First-principles data

At the r2SCAN+U level, SrGeVO5 [C2/c] shows a C11 of 210 GPa, a C12 of 72.0 GPa, a C13 of 69.9 GPa, a C22 of 275 GPa, a C23 of 85.2 GPa and a C33 of 260 GPa. At the DFT-r2SCAN level, the Cu-Ag-Sn compound Cu6AgSn [P-6m2] shows a theoretical band gap with SOC of 0.00 eV. According to DFT-r2SCAN, the Ti-Zn-Ga compound Ti4Zn5Ga [C2/m] has a first-neighbor distance r(Ti–Ga) of 2.73 Å, a first-neighbor distance r(Ti–Zn) of 2.73 Å and a NN Zn–Zn separation of 2.73 Å. According to DFT-r2SCAN, K2(N3)Br [P4/mbm] has an in-plane (ab) electron effective mass of 0.58 m_0 and a c-axis electron effective mass of 2.3 m_0. According to DFT-r2SCAN, the lanthanum gallium germanide La2GaGe [Amm2] has a first-neighbor distance r(Ga–Ge) of 2.64 Å, a first-neighbor distance r(La–Ga) of 3.21 Å and a first-neighbor distance r(La–Ge) of 3.21 Å. At the r2SCAN + spin-orbit coupling level, RbCaBiBr6 [P312] shows a r2SCAN+SOC band gap of 2.76 eV. According to DFT-r2SCAN, the Y-Ag-In compound YAg4In [F-43m] has an absorptive part of the interband relative permittivity at 3 eV of 8.7 and an absorptive part of the interband relative permittivity at 5 eV of 3.6. According to DFT-r2SCAN, the calcium iridium indium silicide Ca2Ir5InSi2 [P4/mbm] has a maximum ρλ over the transport axes of 35.7 ×10⁻¹⁶ Ω m². At the r2SCAN+U level, the sodium thallium cobalt fluoride Na2Tl2CoF6 [C2/m] shows a Co magnetic moment of 2.65 μB. According to DFT-r2SCAN, Na2Ba2SrAl4F20 [P21/c] has an effective mass of electrons of 0.59 m_0. According to DFT-r2SCAN, the Ca-Ga-Al compound Ca6Ga5Al [Cmmm] has a formation energy per atom of -0.43 eV atom⁻¹. According to r2SCAN+U, jimboite (Mn3(BO3)2) has a linear pressure coefficient of E_g of 15.5 meV/GPa, a theoretical change in band gap per unit volumetric strain of -2.04 eV, a theoretical rate of change of the minimum vertical gap with the natural logarithm of volume of -1.90 eV, a logarithmic derivative of the magnetic moment with respect to volume of 0.09 and an incompressibility K of 132 GPa. According to r2SCAN+rVV10, K5OBrCl2 [Immm] has a Bader volume averaged over K sites of 21.9 Å^3, a Bader volume averaged over O sites of 19.1 Å^3, a Bader volume averaged over Br sites of 51.4 Å^3 and a Bader volume averaged over Cl sites of 39.5 Å^3. According to DFT-r2SCAN, the Sc-Ir compound Sc2Ir [Pnma] has an avg. Im ε_inter for λ from 800 to 2500 nm of 29. According to DFT-r2SCAN, ZrPdAu4 [C2/m] has a 450 nm reflectance of 49 %, a 550 nm reflectance of 49 %, a 633 nm reflectance of 53 % and a 650 nm reflectance of 54 %. At the DFT-r2SCAN level, ordered Hf0.75Zr0.25 [Pmm2] shows a compression modulus of 107 GPa. According to DFT-r2SCAN, Ag3CuF6 [P21/c] has a K/G of 7.05, a speed of longitudinal sound waves of 3.85 km/s, a v_t of 1.33 km/s, a Debye sound velocity v_D of 1.51 km/s, a Debye temperature of 189 K and a glass limit of κ_lat of 0.64 W/m-K. According to DFT-r2SCAN, the Ti-Pt-Al compound Ti2Pt3Al [Cmmm] has a logarithmic derivative of the magnetic moment with respect to volume of 4.14 and an incompressibility K of 197 GPa. According to DFT-r2SCAN, the vanadium telluride V2Te3 [P21/m] (remark: metallic, and in good metals electrons carry most of the heat) has a K/G of 1.56, a speed of longitudinal sound waves of 3.77 km/s, a v_t of 2.21 km/s, a Debye sound velocity v_D of 2.45 km/s, a Debye temperature of 250 K and a glass limit of κ_lat of 0.53 W/m-K. At the r2SCAN+rVV10 level, Sc3Sb2Te [Immm] shows a Sc 3d partial density of states at the Fermi level per eV per Sc atom of 0.63, a Sb 5s partial density of states at the Fermi level per eV per Sb atom of 0.003, a Sb 5p partial density of states at the Fermi level per eV per Sb atom of 0.070, a Te 5s partial density of states at the Fermi level per eV per Te atom of 0.003 and a Te 5p partial density of states at the Fermi level per eV per Te atom of 0.057. According to DFT-r2SCAN, CaLaY4 [C2/m] has a C46 of -3.1 GPa. At the DFT-r2SCAN level, K3Na2IrO6 [C2/m] shows an absolute local spin moment on Ir including SOC of 0.72 μB and a total spin moment (SOC included) of 1.86 μB per formula unit. At the DFT-r2SCAN level, LiCa2C3H [P4/mbm] shows an in-plane (ab) hole effective mass of 0.28 m_0 and a m*_h,∥c of 1.5 m_0. According to DFT-r2SCAN, the La-Ni-Ga compound La4NiGa [C2/c] has a real part of the dielectric function at 633 nm of -7.9 and an imaginary part of the dielectric function at 633 nm of 22.